First-principles data

r²SCAN run on Nb2BSb [P63/mmc] finished: calculated electronic band gap = 0.00 eV
r²SCAN+rVV10 run on Cs4Sn7Sb12 [P-43n] finished: calculated electronic band gap = 0.00 eV